Formula & Space group & System & Method & Remark & IE (semilocal DFT) [eV] & χ (semilocal DFT) [eV] \\
\hline
BiKLiNaO$_{4}$ & P2/c & (010) face, against: water & r2SCAN+rVV10 & - & 4.84 & 3.02 \\
AsInO$_{6}$Si & P312 & (2$\bar{1}$$\bar{1}$2) face & r2SCAN+rVV10 & about 0.7 eV less on a face of like energy & 8.39 & 4.92 \\
B$_{2}$O$_{6}$Zn$_{3}$ & P$\bar{1}$ & (110) face, against: CdTe & r2SCAN+rVV10 & - & 7.13 & 3.66 \\
β-BrHfN & - & (0001) face & r2SCAN+rVV10 & - & 6.34 & 4.22 \\
Be$_{2}$N$_{2}$Sr & I4/mcm & (001) face & DFT (r2SCAN) & about 2.5 eV more on a face of like energy & 1.31 & -1.02 \\
LaMoS$_{12}$Ta$_{3}$W$_{2}$ & P2$_{1}$/m & (010) face & r2SCAN+rVV10 & - & 2.94 & 2.01 \\
HfO$_{6}$Pb$_{2}$ & Pbcn & (010) face, against: Si & r2SCAN+rVV10 & - & 7.52 & 6.29 \\
KLiO & Cmce & (100) face & r2SCAN+rVV10 & - & 1.80 & -1.51 \\
Sm2TiO5 & Pnma & (210) surface, against: GaAs & DFT (r2SCAN) & 4f levels left out & 6.44 & 2.49 \\
Ba$_{2}$CsF$_{13}$LiN$_{3}$Th$_{4}$ & Cmmm & (001) face & r2SCAN+rVV10 & - & 1.58 & -1.51 \\
CuK$_{2}$P & Cmcm & (100) face & r2SCAN+rVV10 & - & 1.56 & 0.27 \\